Computed values

Crystal & Space group & Case & Theory & Remark & Change in unrelaxed cleavage energy per Cr atom with respect to the pristine crystal [eV] & Peak cohesive stress in unrelaxed cleavage, approximated by the stress at r2SCAN's peak-stress opening [GPa] & Relative change in peak traction compared with the pure crystal, estimated at the r2SCAN peak opening [%] \\
\hline
rhodium & No. 225 & cleavage fracture on a (111) plane decorated with Cr_Rh substitutional defects, 1 Cr per 4 primitive in-plane unit cells (planar density 4.0 × 10¹⁴ cm⁻²), electrically neutral cell, fracture plane between layers initially 2.19 Å apart & r2SCAN+rVV10 on r2SCAN geometries & not checked against measurements; r2SCAN probably overstates the clean faces' magnetism & 0.05 & 36.5 & -1.5 \\